DFT results

Task: estimate the PBEsol result for the band of the Si-O stretch of OH bonded to Si (mixed with the motion of the slab's own bonds; the higher in wavenumber of 2 such; one mode per cell) at the reacting site after the step O-HfCl3* + H2O2 → O-HfCl2(OOH)* + HCl (earlier: HfCl4 binds at O-H and loses Cl as HCl) on α-cristobalite SiO2(101) with 4.9 single silanols per nm² (1.6 nm² cell) (remark: such values missed their lab check in r2SCAN+rVV10; the product may have lower forms).
Answer: harmonic vibrational wavenumber ν̃ 973 cm-1